Computed values

| crystal | space group | system | functional | result |
|---|---|---|---|---|
| zinc blende BeSe | - | - | r2SCAN | isotropic aggregate VP 6.057 km s⁻¹; transverse sound velocity vt of the polycrystalline aggregate 3.648 km s⁻¹; θD from the mean sound velocity 464.8 K |
| Ni3Sr2 (110) surface | Cmce | 6.7 Å film | LDA | work function Φ 2.2 eV |
| Y4Au3Zn | P4/mmm | - | r2SCAN | density of electronic states g(E) within roughly 0.4 eV on either side of the Fermi level 0.599 states/eV per atom |
| In5P3S3 | Pm | - | r2SCAN | cell parameter a 4.102 angstrom; unit-cell parameter b 12.27 angstrom; lattice constant c 5.847 angstrom |